Computed values

Within TASK, a neutral I vacancy in MgHgI2 [P63/mmc] (32-atom cell) (remark: doubtful: the moment doesn't fit the electron count, so bands are partly filled on this k-mesh) is found to have a calculated widest gap near the Fermi level of 2.070 eV and a calculated gap between filled and empty levels of 1.881 eV.
Sr(Cd) in chalcopyrite cadmium germanium diarsenide [I-42d, tetragonal] (1 in 8) was studied in DFT-HSE06, where its calculated widest gap near the Fermi level equals 0.437 eV and its calculated gap between filled and empty levels equals 0.437 eV. In the lab, undoped CdGeAs2 (I-42d) shows a band gap of 0.53 eV.